Calculated properties

Task: estimate the GW (G0W0 from PBE) result for ordered Sc0.5Ga0.5N (R-3m, no. 166) (on the lattice of InGaN2).
Answer: calculated min. direct gap 3.113 eV

Task: estimate the PBE result for Cu2CdSiSe4 (I-4, no. 82).
Answer: calculated min. direct gap 0.468 eV

Q: What does r2SCAN+rVV10 give for Cd4GeS6 (Cc, no. 9)?
A: The calculated min. direct gap is 1.859 eV.
In the lab, it shows a band gap of 2.49 eV (single crystal, direct, photocurrent quantum yield spectra).

Q: What does HSE06@PBE give for a 2D sheet of WSSe (+0.5% biaxial strain in its plane)?
A: The calculated min. direct gap is 2.221 eV.

Q: What does LDA give for KLaTi2O6 (Fm-3m, no. 225)?
A: The calculated min. direct gap is 1.782 eV.

Task: estimate the mBJ result for wurtzite AlSb (P63mc, no. 186) (+2.25% shear strain between [11-20] and [0001]).
Answer: calculated min. direct gap 1.532 eV
Experiment gives unstrained AlSb (zincblende, F-43m) a smallest direct gap of 2.3 eV (0 K, at zone centre).

Q: What does GLLB-SC give for PbCaHf2O6 (P4/mmm) (at 1.5 GPa)?
A: The calculated min. direct gap is 5.887 eV.

Q: What does PBEsol give for CsAuBr2Cl (Cm) (-2% biaxial strain in the (100) plane) (remark: doubtful: the gap is so narrow that the bands may be crossed or inverted)?
A: The calculated min. direct gap is 0.153 eV.